Simulation summary

1. freestanding (001)-oriented antipolar Pbca Hf0.5Zr0.5O2 thin film with a thickness of 6 cation layers, Miller indices referred to a 10.0 × 5.2 × 5.1 Å cell, alternating Hf and Zr planes, under -1.5% biaxial strain, clean surfaces: one-shot HSE06 on r2SCAN+rVV10 orbitals and geometries (remark: not checked against measurements) surface energy (mean of both faces, relative to the equally strained crystal) 1.70 J/m², energy relative to the bulk monoclinic (P21/c) phase without strain 528.2 meV per cation, energy of the equally strained crystal that it was cut from relative to the bulk monoclinic (P21/c) phase without strain 76.8 meV per cation
2. a free-standing (100) film of 8 cation layers cut from tetragonal (P42/nmc) ZrO2, indexed on a 3.6 × 3.6 × 5.2 Å cell, with 3 × (O added as a peroxide) on each face per 37 Å² cell: one-shot HSE06 on r2SCAN+rVV10 orbitals and geometries (remark: not checked against measurements; it may have no barrier to the lower form; only metastable) surface energy (mean of both faces, relative to the crystal and free O2 at 0 K) 2.31 J/m², energy relative to the bulk monoclinic (P21/c) phase and free O2 at 0 K 769.4 meV per cation
3. Pbcn HfO2 (101) slab in vacuum (12 cation layers), bare slab, Miller indices for a 4.9 × 5.7 × 5.2 Å cell: LDA on r2SCAN+rVV10 geometries (remark: not checked against measurements) surface energy (mean of both faces) 1.78 J/m², energy relative to the bulk monoclinic (P21/c) phase 563.7 meV per cation, energy of the crystal that it was cut from relative to the bulk monoclinic (P21/c) phase 184.9 meV per cation, magnitude of the difference between its faces' vacuum levels 0.00 eV
4. unsupported (11-20) nanosheet of 3 cation layers taken from the wurtzite polymorph of GaN (P6_3mc), adsorbate-free: HSE06 on r2SCAN+rVV10 geometries (remark: not checked against measurements) surface energy (mean of both faces) 1.96 J/m², energy relative to the bulk wurtzite (P63mc) phase 1168.4 meV per cation, magnitude of the difference between its faces' vacuum levels 0.00 eV
5. a free-standing (10-10) film of 9 cation layers cut from α (corundum, R-3c) Al2O3, indexed on a 4.8 × 4.8 × 13.0 Å cell, bare: one-shot HSE06 on r2SCAN+rVV10 orbitals and geometries (remark: not checked against measurements) surface energy (mean of both faces) 2.23 J/m², energy relative to the bulk α (corundum, R-3c) phase 475.7 meV per cation
6. freestanding (01-12)-oriented α-Ga2O3 (corundum structure, R-3c) film 8 cation layers thick, reference cell for hkl: 5.0 × 5.0 × 13.4 Å, adsorbate loading per face: 1 HF per 27 Å²: r2SCAN+rVV10 (remark: not checked against measurements) surface energy (mean of both faces, relative to the crystal and free HF at 0 K) 0.62 J/m², energy relative to the bulk β (C2/m) phase and free HF at 0 K 128.1 meV per cation, energy of the crystal that it was cut from relative to the bulk β (C2/m) phase -1.3 meV per cation, energy change from the bare film (per HF taken up, negative if favorable) -1.921 eV
7. 6-cation-layer rutile (P42/mnm) TiO2(101) slab in vacuum, (2×1) surface cell of 50 Å², 1 H2O adsorbed per side: r2SCAN+rVV10 (remark: this method missed its lab check) surface energy (mean of both faces, relative to the crystal and free H2O at 0 K) 0.96 J/m², energy change from the bare film (per H2O taken up, negative if favorable) -1.576 eV